Computed values

aluminum monoselenide(0001) surface [R3m] by r2SCAN+rVV10 -> surface energy σ 0.12 J/m²
Ni3Be2Si(10-10) surface [P-3m1], no spin by r2SCAN+rVV10 -> surface energy σ 2.39 J/m²
AuPb(11-20) surface [P63/mmc] by r2SCAN -> surface energy σ 0.59 J/m²
Pd13Ge2 [P-1], (212) surface by r2SCAN -> surface energy σ 1.38 J/m²
PaSc2Fe(031) surface [Pnma] by r2SCAN -> surface energy σ 1.34 J/m²
Pb2Te3 [C2/c], (11-3) surface by r2SCAN+rVV10 -> surface energy σ 0.40 J/m²
CuMgInTe3(112) surface [Cm] by r2SCAN -> surface energy σ 0.37 J/m²
AgCu2AsTe4(110) surface [I-4] by r2SCAN+rVV10 -> surface energy σ 0.41 J/m²